First-principles data

ordered Hf0.5Zr0.5O2 [Cmmm, no. 65], Co_i defect
functional: DD-RSH-CAM
closest cobalt–oxygen distance, charge state +3: 1.83 Å
closest cobalt–oxygen distance, charge state +2: 1.92 Å
closest cobalt–oxygen distance, charge state +1: 2.00 Å
closest cobalt–oxygen distance, charge state -1: 2.03 Å